Calculated properties

Q: What does r²SCAN give for NiAl4 [R-3m]?
A: The ρλ along the c-axis is 7.055 10⁻¹⁶ Ω m².

Q: What does r²SCAN give for BaCuZnGa2 [I-4m2]?
A: The ρλ along the c-axis is 16.54 10⁻¹⁶ Ω m².

Task: estimate the GGA-PBEsol result for LaYSeTe [R3m] (remark: doubtful).
Answer: ρλ along the c-axis 54.95 10⁻¹⁶ Ω m²

Q: What does GGA-PBEsol give for ordered Ti2Se0.5S0.5 [P-6m2]?
A: The ρλ along the c-axis is 197.3 10⁻¹⁶ Ω m², the Poisson's ratio (Voigt–Reuss–Hill average) is 0.259, the polycrystalline P-wave velocity is 6.660 km/s, the transverse elastic wave velocity in the polycrystal is 3.800 km/s and the elastic Debye temperature θD is 496.7 K.

Task: estimate the r²SCAN result for SrZn2SnSi [I4mm] (on the lattice of SrZn2GaSi).
Answer: ρλ along the c-axis 44.35 10⁻¹⁶ Ω m²

Q: What does GGA-PBEsol give for ZrCuIn [P63/mmc] (using the ZrAuIn cell parameters)?
A: The ρλ along the c-axis is 33.62 10⁻¹⁶ Ω m².

Q: What does r²SCAN give for TaVN [P-3m1]?
A: The ρλ along the c-axis is 13.11 10⁻¹⁶ Ω m².

Task: estimate the r²SCAN result for MgTiZn [P4/nmm] (on the lattice of MgHfZn).
Answer: ρλ along the c-axis 31.80 10⁻¹⁶ Ω m²

Task: estimate the GGA-PBEsol result for ordered Zr0.5Ti0.5B2 [P6/mmm] ((1,1) superlattice).
Answer: ρλ along the c-axis 31.79 10⁻¹⁶ Ω m²

Q: What does r²SCAN give for NbRuCu [P63/mmc] (using the NbRuIr cell parameters)?
A: The ρλ along the c-axis is 12.31 10⁻¹⁶ Ω m².

Task: estimate the r²SCAN result for YAgZn [P-6m2] (on the lattice of YAgAl).
Answer: ρλ along the c-axis 11.01 10⁻¹⁶ Ω m²

Q: What does r²SCAN give for In2AlNSb2 [P3m1] (at 6 GPa)?
A: The ρλ along the c-axis is 78.69 10⁻¹⁶ Ω m².

Q: What does r²SCAN give for HfCd [P4/nmm]?
A: The ρλ along the c-axis is 21.32 10⁻¹⁶ Ω m².

Task: estimate the SOGGA result for PtZnAg2 [P-6m2] (using the PtAuAg2 cell parameters).
Answer: ρλ along the c-axis 15.89 10⁻¹⁶ Ω m²

Q: What does GGA-PBEsol give for SrLa [P-3m1] (using the CaLa cell parameters)?
A: The ρλ along the c-axis is 19.03 10⁻¹⁶ Ω m².

Q: What does r²SCAN give for TiZn2Sb [P4/mmm]?
A: The ρλ along the c-axis is 10.58 10⁻¹⁶ Ω m².

Q: What does r²SCAN give for SrPtSn [P4/nmm]?
A: The ρλ along the c-axis is 44.88 10⁻¹⁶ Ω m².

Q: What does r²SCAN give for NbTiB4 [P6/mmm] (using the ZrTiB4 cell parameters)?
A: The ρλ along the c-axis is 9.659 10⁻¹⁶ Ω m².

Q: What does r²SCAN give for CaAgSiGe2 [I4mm]?
A: The ρλ along the c-axis is 76.18 10⁻¹⁶ Ω m².

Q: What does r²SCAN give for Sc3AuIn2 [P4/mmm]?
A: The ρλ along the c-axis is 11.63 10⁻¹⁶ Ω m².

Task: estimate the r²SCAN result for Hf5W [P4/mmm].
Answer: ρλ along the c-axis 20.25 10⁻¹⁶ Ω m²

Q: What does GGA-PBEsol give for TaMo2 [P4/nmm]?
A: The ρλ along the c-axis is 11.65 10⁻¹⁶ Ω m².

Task: estimate the GGA-PBEsol result for ScY3Ag2 [P4/mmm].
Answer: ρλ along the c-axis 49.26 10⁻¹⁶ Ω m², Poisson's ratio (Voigt–Reuss–Hill average) 0.292, polycrystalline P-wave velocity 4.137 km/s, transverse elastic wave velocity in the polycrystal 2.241 km/s and elastic Debye temperature θD 256.3 K

Q: What does GGA-PBEsol give for SrCuIn2Ge [I4mm] (remark: doubtful: two programs disagree under PBEsol)?
A: The ρλ along the c-axis is 45.47 10⁻¹⁶ Ω m².

Task: estimate the r²SCAN result for CaY2Pt3 [P4/mmm] (on the lattice of CaSc2Pt3).
Answer: ρλ along the c-axis 9.933 10⁻¹⁶ Ω m²

Q: What does r²SCAN give for LaNiSn2Ge [I4mm]?
A: The ρλ along the c-axis is 66.01 10⁻¹⁶ Ω m².

Task: estimate the GGA-PBEsol result for YCuIn [P63/mmc] (using the ScCuIn cell parameters).
Answer: ρλ along the c-axis 6.012 10⁻¹⁶ Ω m²

Task: estimate the GGA-PBEsol result for SrPtGa [P63/mmc].
Answer: ρλ along the c-axis 17.35 10⁻¹⁶ Ω m²

Task: estimate the r²SCAN result for Sr2MgLi [P4mm].
Answer: ρλ along the c-axis 28.34 10⁻¹⁶ Ω m²

Q: What does r²SCAN give for Ti3MoAl2 [P4/mmm] (remark: doubtful)?
A: The ρλ along the c-axis is 34.65 10⁻¹⁶ Ω m².

Task: estimate the r²SCAN result for BaZnSnSi2 [I-4m2] (on the lattice of BaZnAlSi2).
Answer: ρλ along the c-axis 9.848 10⁻¹⁶ Ω m²

Q: What does GGA-PBEsol give for CaSc2Te3 [P-3m1] (using the CaY2Te3 cell parameters)?
A: The ρλ along the c-axis is 147.3 10⁻¹⁶ Ω m².